Mg4PdPtGe2 [P-6m2] | r2SCAN | enthalpy of formation: -0.52 eV/atom
orthorhombic La2CoO4 | r2SCAN+U | dE_g/dP: -74.5 meV/GPa | calculated bandgap volume deformation potential αV: 9.94 eV | calculated volume deformation potential of the minimum direct band gap: 8.50 eV | fractional change in magnetic moment per fractional change in volume: 0.17 | bulk modulus (K): 133 GPa
Hg2GeS4 [I-42m] | r2SCAN+rVV10 | avg. Bader vol. (Hg): 24.5 Å^3 | avg. Bader vol. (Ge): 13.1 Å^3 | avg. Bader vol. (S): 27.7 Å^3
Sr3PtGe3 [C2/m] | r2SCAN | DOS at EF with SOC: 0.34 per eV per atom
BaInAmO4 [P21/c] | r2SCAN | calculated Eg (direct): 0.36 eV | calculated Eg (with SOC): 0.28 eV
In2F3 [P-1] | r2SCAN | dE_g/dP: 16.7 meV/GPa | calculated bandgap volume deformation potential αV: -0.47 eV | calculated volume deformation potential of the minimum direct band gap: 2.84 eV | bulk modulus (K): 28.3 GPa
LaScRh2Ga2 [P-3m1] | r2SCAN | Vzz(La): -3.68 ×10²¹ V/m² | asymmetry parameter η of the La EFG tensor: 0.00 | magnitude of the La quadrupole coupling constant: 18.3 MHz | highest La NQR frequency: 3.92 MHz | Vzz(Sc): 4.31 ×10²¹ V/m² | asymmetry parameter η of the Sc EFG tensor: 0.00
Cs2MnSiO4 [Cmc21] | r2SCAN+U | hole mass along the a-axis: 0.94 m0
Na3PaO4 [Fmmm] | r2SCAN shifted to the HSE06 gap + spin-orbit coupling | index of refraction along a at a wavelength of 589 nm: 1.75 | refractive index nb at 589 nm: 1.86 | refractive index along the c axis at 589 nm: 1.79
Rb3CeU2O9 [P3m1] | r2SCAN+U shifted to the HSE06 gap | long-wavelength limit of the optical refractive index n∞: 2.05 | electronic dielectric constant: 4.21 | real refractive index (589 nm): 2.12 | Δn(λ → ∞): 0.001 | birefringence Δn at 589 nm: 0.001 | reciprocal dispersive power: 22
Zr2CuAu3Al2 [P3m1] | r2SCAN | elastic shear modulus: 57.8 GPa | E-modulus: 153 GPa | ν: 0.33 | calculated density: 10.4 g/cc | bulk modulus (K): 146 GPa | elastic anisotropy index Aᵁ: 0.02
EuP6N12H4 [Fmm2] | HSE06 | calculated Eg (direct): 3.01 eV